hydroxylated β-Ga<sub>2</sub>O<sub>3</sub>(010) (initially 5.8 terminal and 5.8 bridging OH/nm²) with 8.7 OH/nm² replaced by Br, A = 1.37 nm² per surface cell
functional: r2SCAN+rVV10
remark: a rebuilt layer, which a real surface needn't reach
⟨q<sub>Bader</sub>⟩ before modification, lifted surface Ga bonded to 4 added Br: 1.95 e
mean Bader charge after the modification, lifted surface Ga bonded to 4 Br of the added atoms: 1.41 e

F-terminated α-cristobalite SiO<sub>2</sub>(101) surface (4.9 F/nm²) after replacement of 2.5 O atoms per nm² with 2 F each, A = 1.63 nm² per surface cell
functional: r2SCAN+rVV10
⟨q<sub>Bader</sub>⟩ before modification, surface Si sites taking up 1 added F: 3.37 e
mean atoms-in-molecules (AIM) Bader charge after the modification for surface Si having 1 added F in its coordination shell: 3.38 e
avg. Si-O back bond length, surface before modification, intact bonds, surface Si with 1 added F: 1.612 Å
mean Si–O back-bond length after modification, intact back bonds of surface Si bonded to 1 added F: 1.603 Å

initially clean GaN(10-10) with 2.0 adsorbed HF molecules per nm², A = 0.99 nm² per surface cell
functional: r2SCAN+rVV10
⟨q<sub>Bader</sub>⟩ before modification, surface N sites taking up 1 added H: -1.59 e
mean atoms-in-molecules (AIM) Bader charge after the modification for surface N having 1 added H in its coordination shell: -1.50 e
avg. N-Ga back bond length, surface before modification, intact bonds, surface N with 1 added H: 1.858 Å
mean N–Ga back-bond length after modification, intact back bonds of surface N bonded to 1 added H: 1.938 Å

previously adsorbate-free (110) face of rutile-structure SnO<sub>2</sub> loaded with 1.6 HCl per square nanometer, A = 1.29 nm² per surface cell
functional: r2SCAN+rVV10
remark: sensitive to the slab's thickness
⟨q<sub>Bader</sub>⟩ before modification, surface O sites taking up 1 added H: -1.22 e
mean atoms-in-molecules (AIM) Bader charge after the modification for surface O having 1 added H in its coordination shell: -1.26 e
avg. O-Sn back bond length, surface before modification, intact bonds, surface O with 1 added H: 1.978 Å
mean O–Sn back-bond length after modification, intact back bonds of surface O bonded to 1 added H: 2.107 Å